First-principles data

DFT (PBE) predicts that Sc2Ni3B6 [Cmmm] has a net moment of 0.00 μB per atom.
DFT (PBE) gives FeSnF₅ [P2₁, #4] a net moment of 0.00 μB per atom.
DFT (r2SCAN) predicts that Sr3Cd2As4 [C2/m] has a net moment of 0.00 μB per atom.
DFT (r2SCAN) gives ScMnC₂ [P6₃/mmc, #194] a net moment of 0.00 μB per atom.
DFT (r2SCAN) gives HfAuAl [P-6m2] a net moment of 0.00 μB per atom.
DFT (r2SCAN) gives RbTlO₂ [R3̄m, #166] a net moment of 0.00 μB per atom.
DFT (r2SCAN) predicts that ZnCoSe₂ [R3m, #160] has a net moment of 0.00 μB per atom.
r2SCAN+U predicts that NiMnF₆ [I4/m, #87] has a net moment of 0.62 μB per atom. Experiment gives NiMnF6 (LiSbF6 type, R-3) a saturation moment per atom of 0.569 μB (4.2 K, magnetization vs 1/H).
r2SCAN+U predicts that Na₂MnCl₅ [C2/m, #12] has a net moment of 0.00 μB per atom.
r2SCAN+rVV10 predicts that In2Al3P5 [I-4m2] has a net moment of 0.00 μB per atom.
DFT (r2SCAN) gives InSb (indium monoantimonide) [P4/nmm, #129] a net moment of 0.00 μB per atom.
DFT (r2SCAN) predicts that Fe₃RuSi₄ [R3, #146] has a net moment of 0.51 μB per atom.
r2SCAN+rVV10 predicts that Cr2S3 [Pnma] has a net moment of 0.00 μB per atom.
r2SCAN+U predicts that PbFe2Si2O8 [P-3] has a net moment of 0.00 μB per atom.
r2SCAN+rVV10 gives CuCl4 [P21/c] (remark: the magnetic order is undecided) a net moment of 0.00 μB per atom.
r2SCAN+U gives Na₃Fe₂O₅ [P1, #1] a net moment of 0.00 μB per atom.